ωB97M-V/C-PCM//B3LYP-D4 predicts that the aqueous cleavage of the Si-O bond of Si(OH)-O at a corner of the prism Si6O9, on the edge between its two triangles, whose other corners bear H (a cluster model of SiO2) by H3PO4 (3 further explicit waters, etchant at 1 mol/L, associative path) (remark: this method missed its lab check) has an overall free-energy barrier ΔG‡ (25 °C, largest climb from the reactants or any earlier minimum) of 86.0 kJ/mol and a log10 of the reaction rate per bond in 1/s from the Eyring equation at 25 °C with 1 M etchant of -2.3.

PBE0-D3(BJ)/SMD//B3LYP-D4 predicts that the scission of the Si-N bond of Si(NH₂)₃-NHSiH₃ (a Si3N4 model cluster) by H₂F₃⁻ in aqueous solution (3 further explicit waters, etchant at 1 mol/L, associative path) (remark: this method missed its lab check; probably overstates the barrier, as another protonated group would leave first; ωB97M-V's Si-N barriers are far below those from measured etch rates) has an overall free-energy barrier ΔG‡ (25 °C, largest climb from the reactants or any earlier minimum) of 37.3 kJ/mol and a log10 of the reaction rate per bond in 1/s from the Eyring equation at 25 °C with 1 M etchant of 6.3.